Computed values

Compound	System	Method	Remark	Quadrupole coupling C_Q of ¹⁷O [MHz]
amorphous InGaZnO4	O atom (bonded to 2 In and 1 Zn; 3.45 Å from the defect) at an O vacancy holding one H (charge +1; as H on metal; the missing O was bonded to 2 Ga and 2 Zn; nearest metals Zn at 1.7 Å, Ga at 1.7 Å, Ga at 2.3 Å, Zn at 2.6 Å and Zn at 3.6 Å)	LAK on r2SCAN geometries	such values missed their lab check; a learned potential made the glass	3.80